First-principles data

* CsGaP (Immm): r2SCAN+D3(BJ)-ATM+SOC calculated bandgap energy 0.00 eV